Within WC, the (11-20) surface of Cd2SnS2Se (P3m1) (9.9 Å film) is found to have an electron affinity of 4.4 eV.
Within HSE03, the (100) surface plane of orthorhombic Ag$_3$PTe$_4$ (Pmn2$_1$) (4.3 Å thick layer) is found to have an electron affinity of 3.9 eV.
A sheet of InAlS3 (Cmc21) (2 layers) was studied in LDA, where its electron affinity equals 4.9 eV.
The (010) surface plane of monoclinic Cs$_2$SrSn$_2$Se$_4$ (C2/m) (8.5 Å thick layer) was studied in HSE06 (remark: doubtful: the cells may differ in a second way, such as a distortion that only some of them made, so their differences needn't come from the stated change), where its electron affinity equals 2.6 eV.
The (100) surface plane of tetragonal Ca$_4$PbTe$_5$ (I4/mmm) (9.0 Å thick layer) was studied in PBEsol, where its electron affinity equals 3.3 eV.
Within HISS+SOC, the (11$\bar{2}$0) surface plane of trigonal ULa$_2$O$_6$ (P$\bar{3}$m1) (7.8 Å thick layer) is found to have an electron affinity of 2.2 eV.
Within HSE06, the (100) surface plane of orthorhombic Cu$_2$SiSSe$_2$ (Cmc2$_1$) (17.0 Å thick layer) is found to have an electron affinity of 3.3 eV.
The (001) surface plane of monoclinic TiTaO$_4$ (P2$_1$/c) (10.1 Å thick layer) was studied in r2SCAN, where its electron affinity equals 4.0 eV.
Within PBEsol, a sheet of Bi2S2Se is found to have an electron affinity of 5.4 eV.
Within r2SCAN, the (010) surface of KAsF6 (C2/m) (11.5 Å film) is found to have an electron affinity of 3.3 eV.
A 2D sheet of rhombohedral Cu$_2$SnCl$_6$ (R3) (number of layers: 1) was studied in HISS, where its electron affinity equals 4.4 eV.
The (001) surface plane of monoclinic SrSnS$_2$ (P2$_1$/m) (11.8 Å thick layer) was studied in HSE06, where its electron affinity equals 2.0 eV.
Within r2SCAN, the (101) surface of Ag2HgI4 (I-42m) (17.0 Å film) is found to have an electron affinity of 4.3 eV.
The (110) surface plane of orthorhombic MgSn$_2$Sb$_2$ (Cmc2$_1$) (9.1 Å thick layer) was studied in LDA, where its electron affinity equals 4.3 eV.
The (110) surface of Y2AuP2O (C2/m) (3.8 Å film) was studied in PBEsol, where its electron affinity equals 4.3 eV.
Within HSE03, the (001) surface plane of orthorhombic Ca$_2$SiS$_4$ (Fddd) (11.2 Å thick layer) is found to have an electron affinity of 3.0 eV.
The (11$\bar{2}$0) surface plane of hexagonal RuO$_3$ (P6$_3$22) (4.7 Å thick layer) was studied in HSE12 (remark: doubtful), where its electron affinity equals 6.5 eV.
The (100) surface of Ga2BN2P (Imm2) (9.6 Å film) was studied in PBEsol, where its electron affinity equals 3.8 eV.
The (100) surface plane of tetragonal Cs$_2$OsO$_2$Cl$_4$ (I4/mmm) (10.8 Å thick layer) was studied in HSE06, where its electron affinity equals 3.8 eV.
The (11$\bar{2}$0) surface plane of trigonal CaPdSeO$_6$ (P312) (10.0 Å thick layer) was studied in MS-PBEl, where its electron affinity equals 5.4 eV.
The (100) surface of Pb4Se3Te (P21/m) (10.1 Å film) was studied in SCAN (remark: doubtful: the cells may differ in a second way, such as a distortion that only some of them made, so their differences needn't come from the stated change), where its electron affinity equals 3.5 eV.
Within HSE06, the (110) surface plane of monoclinic Ta$_2$S$_3$ (P2$_1$/m) (11.4 Å thick layer) (remark: doubtful: this k-mesh is coarse for a metal) is found to have an electron affinity of 3.2 eV.
The (010) surface of NiWO4 (P2/c) (5.6 Å film) was studied in vdW-DF (remark: not the ground state), where its electron affinity equals 6.6 eV.
The (11$\bar{2}$0) surface plane of rhombohedral KTlI$_2$ (R$\bar{3}$m) (9.8 Å thick layer) was studied in PBEsol, where its electron affinity equals 2.2 eV.
The (11$\bar{2}$0) surface plane of trigonal MgCdZn$_2$Te$_4$ (P3m1) (6.6 Å thick layer) was studied in vdW-DF2, where its electron affinity equals 4.0 eV.
Within HSE06, the (100) surface plane of tetragonal CuIn$_2$AsS$_2$ (I$\bar{4}$m2) (8.1 Å thick layer) is found to have an electron affinity of 4.5 eV.
The (001) surface plane of monoclinic K$_2$TiBr$_4$I$_2$ (C2/m) (6.2 Å thick layer) was studied in rev-vdW-DF2, where its electron affinity equals 4.9 eV.
The (100) surface plane of tetragonal Ag$_2$ZnSiO$_4$ (I$\bar{4}$) (12.4 Å thick layer) was studied in LDA, where its electron affinity equals 5.8 eV.
Within r2SCAN+rVV10, a 2D sheet of hexagonal NiCl$_2$ (P6$_3$mc) (2L) is found to have an electron affinity of 5.0 eV.
Within HSE06, the (11$\bar{2}$0) surface plane of rhombohedral Ga$_4$AlN$_2$As$_3$ (R3m) (3.7 Å thick layer) is found to have an electron affinity of 3.2 eV.
The (11$\bar{2}$0) surface plane of trigonal Al$_4$P$_2$AsSb (P3m1) (6.0 Å thick layer) was studied in r2SCAN+rVV10, where its electron affinity equals 4.4 eV.
A 2D sheet of trigonal IrSF (P3m1) (number of layers: 1) was studied in HISS (remark: doubtful), where its electron affinity equals 3.5 eV.